Calculated properties

ScCoSi (Pnma)
functional: r2SCAN
crystal density: 5.04 g/cc
decomposition energy (negative if stable): -58 meV atom⁻¹
cohesion energy: 5.26 eV atom⁻¹
D(EF): 0.33 per eV per atom

MgCd2Te3 (Imm2, orthorhombic)
functional: r2SCAN
crystal density: 5.03 g/cc
decomposition energy (negative if stable): 2 meV atom⁻¹
cohesion energy: 2.51 eV atom⁻¹

Fe5SiB2 (I4/mcm, tetragonal)
functional: r2SCAN
crystal density: 6.92 g/cc
decomposition energy (negative if stable): -3 meV atom⁻¹
cohesion energy: 5.31 eV atom⁻¹
D(EF): 0.52 per eV per atom

Pr2RhAu (P2_1/m, monoclinic)
functional: r2SCAN
crystal density: 9.66 g/cc
decomposition energy (negative if stable): -11 meV atom⁻¹
D(EF): 0.73 per eV per atom

barium trisulfide (Aea2, orthorhombic)
functional: r²SCAN+rVV10
crystal density: 3.49 g/cc
decomposition energy (negative if stable): 54 meV atom⁻¹
cohesion energy: 4.13 eV atom⁻¹
expt.: BaS3 (P-421m): density 3.94 g/cm³ (single crystal, X-ray density, X-ray diffraction)

Mg2ZrSn (P4/mmm, tetragonal)
functional: r²SCAN+rVV10
crystal density: 5.10 g/cc
decomposition energy (negative if stable): 24 meV atom⁻¹
cohesion energy: 3.60 eV atom⁻¹
D(EF): 0.37 per eV per atom

LiScSeS (P3m1, trigonal)
functional: r2SCAN
crystal density: 3.21 g/cc
decomposition energy (negative if stable): 32 meV atom⁻¹
cohesion energy: 4.67 eV atom⁻¹

triclinic bismuth niobate
functional: r2SCAN
crystal density: 7.36 g/cc
decomposition energy (negative if stable): 7 meV atom⁻¹
cohesion energy: 5.62 eV atom⁻¹
expt.: BiNbO4 (phase not stated): density 7.297 g/cm³ (from XRD lattice parameters)

La5Zr3N8 (R-3m)
functional: r2SCAN
crystal density: 7.21 g/cc
decomposition energy (negative if stable): 55 meV atom⁻¹
cohesion energy: 6.34 eV atom⁻¹
D(EF): 0.26 per eV per atom

NiCoV4O12 (P1, triclinic)
functional: r²SCAN+U
crystal density: 4.32 g/cc
decomposition energy (negative if stable): 2 meV atom⁻¹

CaAg2S2 (I4_1/amd, tetragonal)
functional: r²SCAN+rVV10
crystal density: 5.04 g/cc
decomposition energy (negative if stable): 54 meV atom⁻¹
cohesion energy: 3.95 eV atom⁻¹

Sc2Mg3Ni2 (Cmmm)
functional: r2SCAN
crystal density: 3.48 g/cc
decomposition energy (negative if stable): -8 meV atom⁻¹
cohesion energy: 3.49 eV atom⁻¹
D(EF): 0.50 per eV per atom

barium disulfide (C2/c, monoclinic)
functional: rev-vdW-DF2
crystal density: 3.84 g/cc
decomposition energy (negative if stable): 4 meV atom⁻¹
expt.: density 3.84 g/cm³ (YbS2 type, single crystal, X-ray density, X-ray diffraction)

Ca3Ru2O7 (Cmc21)
functional: r2SCAN
crystal density: 4.97 g/cc
decomposition energy (negative if stable): 8 meV atom⁻¹
cohesion energy: 5.49 eV atom⁻¹
D(EF): 0.30 per eV per atom

BaIn2Sb4 (Pnma, orthorhombic)
functional: r2SCAN
crystal density: 6.07 g/cc
decomposition energy (negative if stable): 18 meV atom⁻¹
cohesion energy: 2.94 eV atom⁻¹
expt.: density 6.327 g/cm³ (orthorhombic, calculated from lattice parameters)

LaNi2GeAs (I4mm, tetragonal)
functional: r2SCAN
crystal density: 7.79 g/cc
decomposition energy (negative if stable): 70 meV atom⁻¹
cohesion energy: 4.81 eV atom⁻¹
D(EF): 0.48 per eV per atom

MnTi2F9 (Cc, monoclinic)
functional: r²SCAN+U
crystal density: 3.18 g/cc
decomposition energy (negative if stable): 22 meV atom⁻¹

Ag2GeTe2Se (Cc)
functional: r2SCAN
crystal density: 6.14 g/cc
decomposition energy (negative if stable): 19 meV atom⁻¹
cohesion energy: 2.91 eV atom⁻¹

Ba122 (I4/mmm, tetragonal)
functional: r2SCAN
crystal density: 6.15 g/cc
decomposition energy (negative if stable): -90 meV atom⁻¹
cohesion energy: 4.11 eV atom⁻¹
D(EF): 0.09 per eV per atom

PtAg8 (I4/mmm, tetragonal)
functional: r2SCAN
crystal density: 11.51 g/cc
decomposition energy (negative if stable): 9 meV atom⁻¹
cohesion energy: 3.20 eV atom⁻¹
D(EF): 0.25 per eV per atom

Ca2IrO5 (Pnma)
functional: r2SCAN
crystal density: 5.84 g/cc
decomposition energy (negative if stable): 63 meV atom⁻¹
cohesion energy: 5.22 eV atom⁻¹

ZrNiAl-type LaPtSn
functional: PBEsol
crystal density: 10.83 g/cc
decomposition energy (negative if stable): -85 meV atom⁻¹
D(EF): 0.28 per eV per atom

NpBi3 (I4/mmm, tetragonal)
functional: r2SCAN
crystal density: 11.79 g/cc
cohesion energy: 3.12 eV atom⁻¹
D(EF): 0.71 per eV per atom

GdScSi (I4/mmm)
functional: r2SCAN
crystal density: 5.49 g/cc
decomposition energy (negative if stable): -38 meV atom⁻¹
cohesion energy: 4.97 eV atom⁻¹
D(EF): 0.45 per eV per atom

BaMg5Sb4 (P-3m1, trigonal)
functional: r²SCAN+rVV10
crystal density: 4.27 g/cc
decomposition energy (negative if stable): 12 meV atom⁻¹
cohesion energy: 2.96 eV atom⁻¹

Mn4OF6 (P4_2/nmc, tetragonal)
functional: r²SCAN+U
crystal density: 4.39 g/cc
decomposition energy (negative if stable): 4 meV atom⁻¹

pyrochlore scandium pyrogermanate
functional: r2SCAN
crystal density: 5.20 g/cc
decomposition energy (negative if stable): -8 meV atom⁻¹
cohesion energy: 6.02 eV atom⁻¹

Ca5Al2As6 (Pbam, orthorhombic)
functional: r²SCAN+rVV10
crystal density: 3.81 g/cc
decomposition energy (negative if stable): -7 meV atom⁻¹
cohesion energy: 4.05 eV atom⁻¹

MnNi4Al3 (R-3m, rhombohedral)
functional: r2SCAN
crystal density: 6.50 g/cc
decomposition energy (negative if stable): 8 meV atom⁻¹
cohesion energy: 4.65 eV atom⁻¹
D(EF): 0.56 per eV per atom

LiNb2Te4 (P3m1, trigonal)
functional: r²SCAN+rVV10
crystal density: 6.39 g/cc
decomposition energy (negative if stable): 68 meV atom⁻¹
cohesion energy: 4.22 eV atom⁻¹
D(EF): 0.56 per eV per atom

barium monoferrite (P6_3, hexagonal)
functional: r2SCAN
crystal density: 4.66 g/cc
decomposition energy (negative if stable): 13 meV atom⁻¹
cohesion energy: 5.41 eV atom⁻¹
expt.: BaFe2O4 (hexagonal, P63/mmc): density 4.78 g/cm³ (298 K, X-ray)

Cu2VO5 (Pnnm, orthorhombic)
functional: r²SCAN+U
crystal density: 4.08 g/cc